Computed values

HSE06 gives AlAsMnSe (Pmm2) a theoretical band gap Eg of 2.27 eV.
r2SCAN predicts that the (001) surface of GaOZr3 (Cmcm) has a γ_surf of 2.02 J m⁻².
r2SCAN+rVV10 gives Y3Sn2SbTe8 (C2/m) a ρ_calc of 5.65 g/cm3, a formation energy with respect to competing phases of 53 meV atom⁻¹ and a cohesive energy of 3.99 eV atom⁻¹.
r2SCAN+DMFT at 600 K with no U on the anions gives O6SrTi2Y (Pmn2_1) (double counting: following, bands: r2scan, kelvin: 600, wavelength: 5000) a paramagnetic gap from the DMFT optics calculation of 0.0 eV, a DMFT-calculated reflectivity R at λ = 5000 nm of 88 %, a DMFT absorption coefficient at 5000 nm of 20.5 per μm, a ratio of DMFT to DFT optical spectral weight up to 0.5 eV of 73 %, a solar absorptance αs of a planar surface (DMFT) of 82 % and a light transmittance τv (metal film, thickness 10 nm, DMFT) of 92 %.
AMSET without the carriers' screening of phonons (r2SCAN's bands fitted to HSE06's, with spin-orbit coupling) predicts that BiCuSe2 (Pnma) (temperature: 600, bands: hse06, carriers: electrons, doping: 19) has a S (AMSET, ne = 10¹⁹ cm⁻³, T = 600 K) of -458 uV/K, an n-type PF_max at 600 K calculated with AMSET of 31.0 μW/(cm K²), an AMSET-calculated best-axis power factor (PF) at 600 K, maximized over electron concentration of 64.0 μW/(cm K²), a thermoelectric power factor (PF) anisotropy ratio, best/worst axis, with electron doping optimised for the best axis (AMSET, T = 600 K) of 13.2 and a maximum figure of merit zT under electron doping at 600 K using an assumed lattice thermal conductivity of 0.84.
r2SCAN+rVV10 gives CdGa2P4Sn (I-4) a net magnetic moment μ of 0.00 μB/atom.
G0W0@r2SCAN predicts that KTeO3 (Fm-3m) (gap: G0W0) has a theoretical minimum direct G0W0 band gap without excitonic effects of 2.22 eV.
HSEsol predicts that Au2HfMgS4 (C2/c) has a net magnetic moment μ of 0.00 μB/atom.
HSE06 predicts that Bi2O6SeTh2 (I4/mmm) has a formation enthalpy of -2.59 eV atom⁻¹.
HSE06 gives Cs2O3Pb2 (I2_13) a formation enthalpy of -1.20 eV atom⁻¹.
Boltzmann equation in r2SCAN+U, with As's mass set to 50.9 gives Ag2BiNi2(AsO4)3 (I41/acd) (temperature: 300, mass of: As, mass: 50.9) (remark: without scattering by spins) an orientation-averaged phonon thermal conductivity at 300 K from the Boltzmann transport equation using r²SCAN+U and a modified mass for one element of 1.72 W m-1 K-1, a largest eigenvalue of the κl tensor at 300 K (Peierls–Boltzmann equation, r2SCAN+U, mass of one species rescaled) of 1.73 W m-1 K-1, a lowest directional κL at 300 K (r2SCAN+U, phonon BTE, one element's mass altered) of 1.70 W m-1 K-1, a ratio of highest to lowest directional lattice thermal conductivity at 300 K from the Boltzmann transport equation with r2SCAN+U and a modified atomic mass for one element of 1.02, an average κL without isotope scattering at 300 K (r2SCAN+U BTE, one element's mass changed) of 1.72 W m-1 K-1 and a κL along a at 300 K (r2SCAN+U BTE, one element's mass changed) of 1.73 W m-1 K-1.
r2SCAN+rVV10 gives the (10-12) surface of O9Te3W (P6_3) a γ_surf of 0.67 J m⁻².
r2SCAN+rVV10 gives CsCu2NbTe4 (C2) a ρ_calc of 5.64 g/cm3, a formation energy with respect to competing phases of -15 meV atom⁻¹ and a cohesive energy of 3.82 eV atom⁻¹.
a photodiode's simulation (drift-diffusion, with HSE06's gap and AMSET on r2SCAN's bands) gives LaO9V3 (P2_1/m) a photodiode cut-off frequency of 0.48 GHz, a bandwidth-efficiency product (BEP) of 0.48 GHz, a saturation current density J_sat of 71.8 A/cm² and a quantum efficiency η at λ = 193 nm of 100 %.
r2SCAN+U predicts that Ga2O8V3 (C2/c) (remark: the magnetic order is undecided) has a max. atomic moment of 1.48 Bohr magnetons, a spontaneous magnetization of 0.08 T and a ferromagnetic stabilization energy relative to the lowest competing magnetic order of -22 meV per magnetic atom.
r2SCAN predicts that BaC6 (P6_3/mmc) has a net magnetic moment μ of 0.00 μB/atom.
r2SCAN gives the (001) surface of S3Sc5Si2 (Pmmn) a γ_surf of 0.61 J m⁻².
r2SCAN gives ScSbO4 (P21/c) (temperature: 300) a maximum directional lattice thermal conductivity at 300 K from the Boltzmann transport equation with r2SCAN of 24.51 W m-1 K-1, an isotopically pure average lattice thermal conductivity at 300 K (r2SCAN, BTE) of 21.88 W m-1 K-1, a Γ_4ph/Γ_total of heat-carrying phonons at 300 K (r2SCAN, BTE) of 2.9 %, a phonon mean-free-path at a normalised accumulated thermal conductivity of 0.5 at 300 K (Peierls–Boltzmann equation, r²SCAN) of 71.1 nm, an aa component of the lattice thermal conductivity tensor at 300 K (BTE with r2SCAN force constants) of 20.45 W m-1 K-1 and a phonon thermal conductivity along b at 300 K from r²SCAN Boltzmann transport calculations of 20.43 W m-1 K-1.
PBEsol predicts that the (10-11) surface of Re2TaTi (R-3m) has a γ_surf of 3.63 J m⁻².
r2SCAN predicts that cubic pyrochlore yttrium digermanate has a ρ_calc of 5.93 g/cm3, a formation energy with respect to competing phases of -48 meV atom⁻¹ and a cohesive energy of 6.12 eV atom⁻¹.
r2SCAN predicts that NiOsSb2Zr2 (P-4m2) has a formation enthalpy of -0.75 eV atom⁻¹.
r2SCAN+U gives the (100) surface of F6MgMnNi (P4_2nm) a γ_surf of 0.77 J m⁻².
r2SCAN+rVV10 gives LaSeTeTl (F-43m) (temperature: 300) a lattice thermal conductivity κL in the c direction at 300 K from the phonon BTE with the r2SCAN functional of 0.90 W m-1 K-1.
HSEsol gives InGaO2 (Ima2) a net magnetic moment μ of 0.00 μB/atom.
r2SCAN gives HfInO6Ta (P4_2nm) a formation enthalpy of -2.98 eV atom⁻¹.
r2SCAN predicts that AlCaGe2Y (Pnma) has an electrical resistivity of a square nanowire 8 nm wide at 300 K (r2SCAN) of 58.8 uOhm cm.
r2SCAN+rVV10 gives AuS (I41/a) a ρ_calc of 9.53 g/cm3, a formation energy with respect to competing phases of 48 meV atom⁻¹ and a cohesive energy of 3.49 eV atom⁻¹.
r2SCAN+rVV10 predicts that GePtTe (P2_13) has a formation enthalpy of -0.48 eV atom⁻¹.
r2SCAN+U gives Mo3O8Zn2 (P6_3mc) (temperature: 300) a maximum directional κL at 300 K from the r2SCAN+U phonon Boltzmann transport equation of 11.34 W m-1 K-1, a directionally averaged isotopically pure lattice thermal conductivity κ_lat at 300 K from the Boltzmann transport equation with r²SCAN+U of 10.16 W m-1 K-1, a Γ_4ph/Γ_total of heat-carrying phonons at 300 K (r2SCAN+U, BTE) of 5.0 %, a MFP above which phonons contribute half of κL at 300 K from the Boltzmann transport equation with r²SCAN+U of 72.0 nm, a κph,a (300 K, r2SCAN+U BTE) of 11.34 W m-1 K-1 and a lattice contribution to the thermal conductivity along b at 300 K (Peierls–Boltzmann equation, r2SCAN with a Hubbard U correction) of 11.34 W m-1 K-1.
r2SCAN predicts that C2MoSc2Se (P-3m1) has a net magnetic moment μ of 0.00 μB/atom.
Boltzmann equation in PET-MAD, on a structure that the potential relaxed and DFT didn't predicts that La2Se3O9 (P-1) (temperature: 300) has a coherence fraction κC/κL at 300 K (MLIP, BTE) of 26.04 %, a four-phonon scattering fraction for heat-carrying phonons at 300 K (BTE, MLIP) of 7.7 %, a phonon mean-free-path at a normalised accumulated thermal conductivity of 0.5 at 300 K (Peierls–Boltzmann equation, ML interatomic potential) of 14.8 nm, a κL along a at 300 K (MLIP, BTE) of 1.23 W m-1 K-1, a MLIP-based phonon thermal conductivity in the b direction at 300 K from Boltzmann transport theory of 1.37 W m-1 K-1 and a κL,c(300 K) from MLIP + phonon BTE of 1.35 W m-1 K-1.
linear response in r2SCAN gives Al2B2Mg (P-3m1) (spin-orbit: if heavy) an electron-phonon coupling strength of 0.55.